MS-PBEl gives Nb2AuC in No. 194 a mean atomic volume of 14.8 Å^3/atom.

OFR2 gives Sr2Ni3P4 in No. 115 a density of states within about 0.2 eV of the Fermi energy of 0.519 states/eV per atom.

DFT (PBEsol) gives ThTeF2 in No. 59 a Hill shear modulus of 39.85 GPa, an aggregate Young's modulus Y (VRH) of 105.5 GPa, a Poisson's ratio (Hill) of 0.324, a longitudinal wave velocity of the polycrystalline aggregate of 4.192 km s⁻¹ and a polycrystalline shear wave velocity of 2.138 km s⁻¹.

DFT (PBEsol) gives Ti2VSi2 in No. 127 (-1% uniaxial strain along [110]) (remark: without LO-TO splitting) an ω_max(Γ) of 496 cm-1.

DFT (PBEsol) gives IrCu2Al in No. 10 a density of states within about 0.2 eV of the Fermi energy of 0.372 states/eV per atom, an average electron speed at the Fermi level of 5.961 10⁵ m/s, a Hill shear modulus of 75.28 GPa, an aggregate Young's modulus Y (VRH) of 200.7 GPa, a directionally averaged bare plasma frequency of 5.938 eV and a mean ρ0 × λ over crystal directions of 10.44 10⁻¹⁶ Ω m².

DFT (PBEsol) gives LiZrIrSi in F-43m a heat of formation of -0.84 eV per atom.

MN15-L predicts that Li2SrBr4 in No. 12 has a harmonic average of the effective mass of holes over crystal directions of 1.405 m₀.

DFT (PBEsol) gives Ba3SrZnAu in No. 25 a mean atomic volume of 39.6 Å^3/atom.